Computed values

With r2SCAN meta-GGA, we obtain for the 24 Ga atoms in amorphous indium gallium zinc oxide with an atomic ratio of In:Ga:Zn = 3:2:1 (melt-quench model no. 6, without defects) (remark: not checked against measurements; a learned potential made the glass) a mean initial-state Ga 1s binding-energy shift (of the 18 bonded to 4 O, relative to the mean of all) of 0.03 eV and a mean initial-state Ga 1s binding-energy shift (of the 5 bonded to 5 O, relative to the mean of all) of -0.05 eV.